Calculated properties

compound	symmetry	system	method	remark	result
hydroxylated m-HfO$_{2}$($\bar{1}$11) (2.3 terminal OH and 2.3 μ-OH per nm²)	-	band of the torsion of OH bonded to Hf (one mode per cell) at the reacting site before the step O-H* + ZnEt2 → O-ZnEt* + C2H6, 1.3 nm² cell	rev-vdW-DF2	not checked against measurements	surface-normal component of the infrared intensity per cell 15 km/mol
lone Rh adatom at a step of Ta(110) whose edge runs along a close-packed row	-	-	transition-state theory on RPBE with PBEsol's prefactor	the same calculation in r2SCAN+rVV10 missed its lab check on barriers	hopping rate per path along the step edge, at its foot, at 25 °C 3500 s⁻¹; hopping rate per path along the step edge, at its foot, at 100 °C 200000 s⁻¹; hopping rate per path along the step edge, at its foot, at 250 °C 2.1e+07 s⁻¹; hopping rate per path along the step edge, at its foot, at 400 °C 2.7e+08 s⁻¹
dissociative electron attachment to gas-phase TiHF$_{3}$ yielding TiHF$_{2}$⁻ + F	-	-	CCSD(T)//ωB97X-D3(BJ)	not checked against measurements	thermodynamic threshold energy at 0 K 4.96 eV
clean Cu(111) surface	-	MoO2Cl2 adsorbed on a full inhibitor layer of butylphosphonic acid (bound by BuPO3H2 → PC4H10O3* + ½ H2; 5.4 per nm²), 1.48 nm² cell, gas at 10 Pa	transition-state theory on r2SCAN+rVV10	not checked against measurements; with estimated vibrations	log10 θ$_{mol}$,eq (fractional, non-reactive) at 400 °C -10.5
p(2×2) buckled-dimer reconstruction of clean Si(100)	-	band of the rock of CH3 bonded to C (mixed with the rock of CH3 bonded to N; rock of CH2 bonded to C and N; the highest in wavenumber of 4 such; one mode per cell) at the reacting site after the step Hf(NEtMe)4 → Hf(NEtMe)3* + NEtMe*, 1.2 nm² cell	DFT (PBEsol)	not checked against measurements; the product may have lower forms; rough, from few k-points	infrared band strength per cell, summed over the two in-plane axes 45 km/mol
alpha-quartz SiO$_{2}$	-	substitutional Al on the Si site (Al$_{Si}$), charge +1, spin 1, about C2 symmetry, nucleus: O with 2 Si at 1.59 to 1.64 Å, 2.55 Å from the atom with the most spin, mean of 2 alike	PBEsol on HSE06 geometries	HSE06, which gave the structure, may spread the hole too far	isotropic hyperfine parameter a for ¹⁷O -0.64 MHz; ¹⁷O axial hyperfine parameter b with A∥ = a + 2b -6.00 MHz; eQV_zz/h at the ¹⁷O nucleus -4.72 MHz; spin-up minus spin-down electron count in the atom's Voronoi cell 0.072 electrons
a-In$_{2}$O$_{3}$	-	O atom (bonded to 3 In; 2.92 Å from the defect) at an O vacancy holding one H (charge -1; as H on metal; the missing O was bonded to 3 In; nearest metals In at 1.8 Å, In at 1.9 Å, In at 2.2 Å, In at 3.5 Å and In at 3.5 Å)	DFT (r2SCAN)	not checked against measurements; a learned potential made the glass; it may ionize in a larger cell; metals trap two of the electrons, and in HSE06 such forms are almost never as stable as charge +1; without the cell's charged background, about 0.2 eV higher per unit of positive charge; with the core hole its sign may differ	initial-state O 1s core-level binding energy shift relative to the O average in the defect-free film 0.10 eV; ΔE$_{B}$(O 1s, initial state) with respect to the same site in the defect-free cell 0.21 eV
perovskite SrTiO$_{3}$ with 1 Sr replaced by La and 1 Ti by Al in a supercell of 4 formula units	-	lowest arrangement found, (110) film at +2% biaxial strain, space group P1, pseudocubic axes a ≤ b	DFT (PBEsol)	the same calculation in r2SCAN+rVV10 missed its lab check; functionals disagree on how polar it is; for one orientation of the dopants; the cell is polar, so this may be a frozen ferroelectric's response; r2SCAN+rVV10 missed a lab check of how strain shifts anatase's soft mode; omits the quantum motion that keeps real SrTiO3 non-polar	soft-mode frequency along the a axis 81 cm-1; polar soft-mode frequency ω$_{SM}$ along b 108 cm-1; soft-mode frequency along the c axis 103 cm-1; fraction of the a-axis ionic permittivity due to the soft mode 0.32; b-axis soft-mode contribution normalized to the b-axis ionic dielectric constant 0.14; relative contribution of the soft mode to the lattice dielectric constant along c 0.25
InGaZnO$_{4}$	#10	Zn on the Ga site (Zn$_{Ga}$), Ga and Zn ordered in rows, charge 0, spin 1/2, about Cs symmetry	hybrid DFT (HSE06)	-	total spin population on the Ga atoms -0.01 electrons; total spin population on the In atoms 0.00 electrons; total spin population on the O atoms 1.00 electrons; total spin population on the Zn atoms 0.01 electrons
single Ir adatom on bare CoSi2(111), ending in a Si-Co-Si trilayer	-	-	transition-state theory on rev-vdW-DF2 with r2SCAN+rVV10's prefactor	the same calculation in r2SCAN+rVV10 missed its lab check on barriers	single-path hopping rate in the most favorable direction at 25 °C 7e-25 s⁻¹; single-path hopping rate in the most favorable direction at 100 °C 1.8e-17 s⁻¹; single-path hopping rate in the most favorable direction at 250 °C 5e-09 s⁻¹; single-path hopping rate in the most favorable direction at 400 °C 0.00024 s⁻¹
short-circuited Mo(110)/Hf$_{0.5}$Zr$_{0.5}$O$_{2}$(001)/Mo(110) capacitor with a polar Pca2_1 film	-	8 cation planes thick, ordered alloy, bcc Mo strained to fit the film, abrupt single-domain model, polarization counted from cubic fluorite, with 1/2 N added for each outermost cation at its top interface, polarized toward the top interface	r2SCAN+rVV10	not checked against measurements	polarisation along the film normal at mid-thickness as a proportion of its bulk value 101 %
amorphous In-Ga-O with In:Ga = 1:1	-	O atom (bonded to 2 In and 1 Ga; 3.28 Å from the defect) at an O vacancy holding one H (charge -1; as H on metal; the missing O was bonded to 2 In and 1 Ga; nearest metals In at 1.8 Å, In at 2.1 Å, Ga at 2.1 Å, In at 3.7 Å and Ga at 3.7 Å)	LAK on r2SCAN geometries	such values missed their lab check; a learned potential made the glass; metals trap two of the electrons, and in HSE06 such forms are almost never as stable as charge +1	nuclear quadrupole coupling constant C_Q of ¹⁷O 4.78 MHz
4H-SiC	#186	N-N pair (N$_{i}$–N$_{i}$), 4H polytype, charge +1, spin 1/2, about C1 symmetry, nucleus: C with 4 Si at 1.79 to 1.90 Å, 2.81 Å from the atom with the most spin	hybrid DFT (HSE06)	this charge is never the stable one	smallest-magnitude principal value of the ¹³C hyperfine tensor 14.1 MHz; intermediate-magnitude principal value of the ¹³C hyperfine tensor 14.2 MHz; A(¹³C) principal value (largest in magnitude) 25.3 MHz; core contribution to A$_{iso}$(¹³C) -3.64 MHz
a-In–Ga–Zn–O with cation ratio In:Ga:Zn = 3:1:2	-	O atom (bonded to 2 In and 2 Ga; to 2 In and 1 Ga without the defect; 2.31 Å from the defect) at an O vacancy (charge +2; the missing O was bonded to 1 In, 2 Ga and 1 Zn; nearest metals Zn at 2.0 Å, In at 2.1 Å, Ga at 2.2 Å, Ga at 2.3 Å and In at 3.7 Å)	DFT (r2SCAN)	not checked against measurements; a learned potential made the glass; includes a lasting rearrangement of the glass; without the cell's charged background, about 0.2 eV higher per unit of positive charge; with the core hole its sign may differ	initial-state O 1s core-level binding energy shift relative to the O average in the defect-free film 0.35 eV; ΔE$_{B}$(O 1s, initial state) with respect to the same site in the defect-free cell 0.68 eV
elementary step Ru(cyclo[C(CH$_{2}$CH$_{3}$)CCHCHCH])(ads) → Ru(ads) + cyclo[C(CH$_{2}$CH$_{3}$)CCHCHCH](ads) on the Ru(10$\bar{1}$5) surface	-	-	r2SCAN+rVV10//rev-vdW-DF2	the same calculation in rev-vdW-DF2 missed its lab check; no saddle, and the path may rise further	maximum energy along the proposed reaction path, relative to the adsorbed reactant 0.88 eV
Si-O bond breaking by HCl(aq) in SiO$_{2}$ modeled as a Si(OH)$_{3}$-OSi(OH)$_{3}$ cluster	-	3 further explicit waters, etchant at 1 mol/L, its parts already together, associative path	PBE0-D3(BJ)/SMD//B3LYP-D4	this method missed its lab check; the change with temperature is unreliable	base-10 logarithm of the per-bond Eyring rate in s⁻¹ at 80 °C and a pre-associated etchant concentration of 1 mol L⁻¹ -1.1